Computed values

Task: estimate the DFT-r2SCAN result for an O atom (bonded to 1 In and 2 Ga; to 2 In and 2 Ga without the defect; 3.89 Å from the defect) at an O vacancy (charge +2; the missing O was bonded to 1 In and 3 Ga; nearest metals In at 2.0 Å, Ga at 2.2 Å, Ga at 2.4 Å, Ga at 2.8 Å and Ga at 3.3 Å) in amorphous InGaO_x (In/Ga = 1/5) (remark: such values missed their lab check; a learned potential made the glass; includes a lasting rearrangement of the glass).
Answer: ¹⁷O QCC (C_Q) 4.64 MHz and asymmetry parameter η of the electric field gradient tensor 0.56

Q: What does HSE06 on r2SCAN geometries give for an O atom (bonded to 2 In and 2 Zn; 3.18 Å from the defect) at an O vacancy holding one H (charge +1; as H on metal; the missing O was bonded to 2 Ga and 1 Zn; nearest metals Ga at 1.9 Å, Zn at 2.4 Å, Ga at 2.9 Å, Ga at 3.0 Å and In at 3.5 Å) in amorphous form of InGaZnO4 (remark: such values missed their lab check; a learned potential made the glass)?
A: The ¹⁷O QCC (C_Q) is 2.25 MHz.

Task: estimate the LAK on r2SCAN geometries result for an O atom (bonded to 2 Ga and 1 Zn at 1.82 to 1.95 Å) in non-crystalline In–Ga–Zn oxide with [In]:[Ga]:[Zn] = 1:1:2 (defect-free, melt-quenched sample 1) (remark: such values missed their lab check; a learned potential made the glass).
Answer: ¹⁷O QCC (C_Q) 4.49 MHz

Q: What does LAK on r2SCAN geometries give for an O atom (bonded to 2 In and 1 Ga; 3.66 Å from the defect) at interstitial H (charge -1; as H on metal; nearest metals In at 1.9 Å, In at 2.0 Å, Ga at 2.6 Å, Ga at 3.1 Å and In at 3.1 Å) in amorphous In-Ga-Zn oxide (In:Ga:Zn = 2:2:1) (remark: such values missed their lab check; a learned potential made the glass; usually not the lowest form at this charge)?
A: The ¹⁷O QCC (C_Q) is 4.17 MHz.

Task: estimate the LAK on r2SCAN geometries result for an O atom (bonded to 1 In, 1 Ga and 1 Zn at 1.86 to 2.18 Å) in amorphous In-Ga-Zn oxide (In:Ga:Zn = 2:1:2) (defect-free, quenched sample 4) (remark: such values missed their lab check; a learned potential made the glass).
Answer: ¹⁷O QCC (C_Q) 4.35 MHz

Task: estimate the LAK on r2SCAN geometries result for an O atom (bonded to 2 In and 1 Zn; 2.69 Å from the defect) at an O vacancy (charge +2; the missing O was bonded to 1 In, 1 Ga and 2 Zn; nearest metals Ga at 2.0 Å, Zn at 2.1 Å, Zn at 2.6 Å, In at 2.7 Å and Zn at 3.2 Å) in non-crystalline In–Ga–Zn oxide with [In]:[Ga]:[Zn] = 1:1:4 (remark: such values missed their lab check; a learned potential made the glass; includes a lasting rearrangement of the glass).
Answer: ¹⁷O QCC (C_Q) 4.36 MHz

Task: estimate the DFT-r2SCAN result for an O atom (bonded to 3 In and 1 Ga at 1.87 to 2.52 Å) in non-crystalline In–Ga–Zn oxide with [In]:[Ga]:[Zn] = 3:1:2 (defect-free, melt-quenched sample 1) (remark: such values missed their lab check; a learned potential made the glass; the sign means little, as η is near 1).
Answer: ¹⁷O QCC (C_Q) -3.02 MHz and asymmetry parameter η of the electric field gradient tensor 0.91

Q: What does DFT-r2SCAN give for an O atom (bonded to 2 In and 2 Zn; 3.18 Å from the defect) at an O vacancy holding one H (charge +1; as H on metal; the missing O was bonded to 1 In, 1 Ga and 2 Zn; nearest metals Zn at 1.9 Å, In at 2.0 Å, Ga at 2.9 Å, Zn at 3.5 Å and Zn at 3.6 Å) in non-crystalline In–Ga–Zn oxide with [In]:[Ga]:[Zn] = 5:1:6 (remark: such values missed their lab check; a learned potential made the glass; includes a lasting rearrangement of the glass; the sign means little, as η is near 1)?
A: The ¹⁷O QCC (C_Q) is -1.41 MHz and the asymmetry parameter η of the electric field gradient tensor is 0.91.

Task: estimate the DFT-r2SCAN result for an O atom (bonded to 2 Ga and 1 Zn; 2.94 Å from the defect) at an O vacancy (charge 0; the missing O was bonded to 3 Ga; nearest metals Ga at 1.4 Å, Ga at 1.7 Å, Ga at 2.1 Å, Ga at 3.5 Å and Ga at 3.5 Å) in non-crystalline In–Ga–Zn oxide with [In]:[Ga]:[Zn] = 1:3:2 (remark: such values missed their lab check; a learned potential made the glass).
Answer: ¹⁷O QCC (C_Q) 4.96 MHz and asymmetry parameter η of the electric field gradient tensor 0.36

Task: estimate the LAK on r2SCAN geometries result for an O atom (bonded to 1 In, 1 Ga and 1 Zn; 2.41 Å from the defect) at an O vacancy holding two H (charge +2; as one H on metal and a hydroxyl; the missing O was bonded to 2 In, 1 Ga and 1 Zn; nearest metals Zn at 2.0 Å, Ga at 2.1 Å, In at 2.5 Å, In at 2.9 Å and Ga at 3.2 Å) in amorphous In-Ga-Zn oxide (In:Ga:Zn = 1:2:1) (remark: such values missed their lab check; a learned potential made the glass).
Answer: ¹⁷O QCC (C_Q) 5.22 MHz

Q: What does HSE06 on r2SCAN geometries give for an O atom (bonded to 2 In, 1 Ga and 1 Zn; 2.59 Å from the defect) at an O vacancy holding one H (charge -1; as H on metal; the missing O was bonded to 3 In and 1 Ga; nearest metals Ga at 1.7 Å, In at 2.4 Å, In at 2.6 Å, In at 2.9 Å and In at 3.4 Å) in amorphous In-Ga-Zn oxide (In:Ga:Zn = 3:1:1) (remark: such values missed their lab check; a learned potential made the glass; it may ionize in a larger cell; metals trap two of the electrons, and in HSE06 such forms are almost never as stable as charge +1; includes a lasting rearrangement of the glass)?
A: The ¹⁷O QCC (C_Q) is 2.33 MHz.

Task: estimate the LAK on r2SCAN geometries result for an O atom (bonded to 3 Ga; 3.80 Å from the defect) at an O vacancy (charge +2; the missing O was bonded to 1 In and 2 Ga; nearest metals Ga at 1.7 Å, Ga at 2.1 Å, In at 2.8 Å, Zn at 3.0 Å and Ga at 3.4 Å) in non-crystalline In–Ga–Zn oxide with [In]:[Ga]:[Zn] = 1:4:1 (remark: such values missed their lab check; a learned potential made the glass).
Answer: ¹⁷O QCC (C_Q) 6.18 MHz

Q: What does LAK on r2SCAN geometries give for an O atom (bonded to 1 In, 1 Ga and 1 Zn; to 1 In, 1 Ga and 2 Zn without the defect; 3.15 Å from the defect) at an O vacancy (charge +2; the missing O was bonded to 2 In and 2 Zn; nearest metals Zn at 2.3 Å, In at 2.6 Å, Zn at 2.8 Å, In at 2.8 Å and Ga at 3.1 Å) in non-crystalline In–Ga–Zn oxide with [In]:[Ga]:[Zn] = 5:1:3 (remark: such values missed their lab check; a learned potential made the glass; includes a lasting rearrangement of the glass)?
A: The ¹⁷O QCC (C_Q) is 5.73 MHz.

Task: estimate the LAK on r2SCAN geometries result for an O atom (bonded to 2 In and 2 Zn; 3.36 Å from the defect) at interstitial H (charge -1; as H on metal; nearest metals Zn at 1.7 Å, In at 2.0 Å, Zn at 2.4 Å, Ga at 3.2 Å and In at 3.2 Å) in non-crystalline In–Ga–Zn oxide with [In]:[Ga]:[Zn] = 4:2:3 (remark: such values missed their lab check; a learned potential made the glass; usually not the lowest form at this charge).
Answer: ¹⁷O QCC (C_Q) 2.06 MHz

Task: estimate the LAK on r2SCAN geometries result for an O atom (bonded to 3 In; 2.86 Å from the defect) at an O vacancy holding two H (charge 0; as two H on metals; the missing O was bonded to 3 In; nearest metals In at 2.0 Å, In at 2.1 Å, In at 2.3 Å, In at 2.8 Å and In at 3.3 Å) in amorphous InZnO_x (In/Zn = 5/1) (remark: such values missed their lab check; a learned potential made the glass).
Answer: ¹⁷O QCC (C_Q) 5.28 MHz

Task: estimate the HSE06 on r2SCAN geometries result for an O atom (bonded to 2 In, 1 Ga and 1 Zn; 3.23 Å from the defect) at an O vacancy (charge +2; the missing O was bonded to 4 In; nearest metals In at 2.4 Å, In at 2.6 Å, In at 2.6 Å, In at 2.7 Å and Ga at 3.8 Å) in amorphous In-Ga-Zn oxide (In:Ga:Zn = 3:2:1) (remark: such values missed their lab check; a learned potential made the glass).
Answer: ¹⁷O QCC (C_Q) 2.29 MHz

Q: What does HSE06 on r2SCAN geometries give for an O atom (bonded to 2 In and 2 Zn; 3.47 Å from the defect) at an O vacancy (charge 0; the missing O was bonded to 2 In and 2 Zn; nearest metals Zn at 1.6 Å, Zn at 1.8 Å, In at 1.9 Å, In at 2.8 Å and Zn at 2.9 Å) in amorphous InZnO_x (In/Zn = 1/3) (remark: such values missed their lab check; a learned potential made the glass; the sign means little, as η is near 1)?
A: The ¹⁷O QCC (C_Q) is 2.19 MHz.

Q: What does HSE06 on r2SCAN geometries give for an O atom (bonded to 4 In at 2.10 to 2.20 Å) in amorphous InZnO_x (In/Zn = 2/1) (defect-free, melt-quenched sample 1) (remark: such values missed their lab check; a learned potential made the glass)?
A: The ¹⁷O QCC (C_Q) is -2.43 MHz.

Q: What does HSE06 on r2SCAN geometries give for an O atom (bonded to 3 Zn; 3.12 Å from the defect) at interstitial H (charge -1; as a hydroxyl; nearest metals Zn at 2.5 Å, Ga at 2.6 Å, Zn at 2.6 Å, Zn at 2.6 Å and Zn at 2.6 Å) in amorphous GaZnO_x (Ga/Zn = 1/1) (remark: such values missed their lab check; a learned potential made the glass; it may ionize in a larger cell; metals trap two of the electrons, and in HSE06 such forms are almost never as stable as charge +1; includes a lasting rearrangement of the glass)?
A: The ¹⁷O QCC (C_Q) is 5.20 MHz.

Q: What does HSE06 on r2SCAN geometries give for an O atom (bonded to 3 In and 1 Zn; 3.15 Å from the defect) at interstitial H (charge +1; as a hydroxyl; nearest metals Zn at 2.5 Å, In at 2.6 Å, In at 2.6 Å, Zn at 2.6 Å and Zn at 2.9 Å) in amorphous InZnO_x (In/Zn = 1/1) (remark: such values missed their lab check; a learned potential made the glass; includes a lasting rearrangement of the glass)?
A: The ¹⁷O QCC (C_Q) is -2.31 MHz.

Task: estimate the LAK on r2SCAN geometries result for an O atom (bonded to 3 In at 2.05 to 2.07 Å) in amorphous In2O3 (defect-free, quenched sample 3) (remark: such values missed their lab check; a learned potential made the glass).
Answer: ¹⁷O QCC (C_Q) 3.18 MHz

Task: estimate the HSE06 on r2SCAN geometries result for an O atom (bonded to 2 In, 1 Ga and 1 Zn at 1.87 to 2.25 Å) in amorphous In-Ga-Zn oxide (In:Ga:Zn = 4:1:1) (defect-free, quenched sample 1) (remark: such values missed their lab check; a learned potential made the glass).
Answer: ¹⁷O QCC (C_Q) -1.60 MHz